Simulation summary

InAlGa2PSb3 (space group No. 8) by rSCAN (remark: doubtful: it includes the strain energy of another functional's geometry) -> energy of mixing from InGa3PSb3 and InAl3PSb3 in the R3m structure 1.883 meV/atom